First-principles data

r²SCAN gives a (110)-oriented Mg4BeGa4 surface in C2/m an electron work function of 3.57 eV.

r2SCAN+rVV10 predicts that a (100)-oriented Li2CuI3 surface in Cmc2_1 has a specific surface energy of 0.22 J/m2.

r2SCAN+rVV10 predicts that CaBi2Se4 in R-3m has a calculated band gap of 1.07 eV.

r²SCAN predicts that Tl2ZrTeO6 in R3 has a volume of 18.4 Å^3/atom.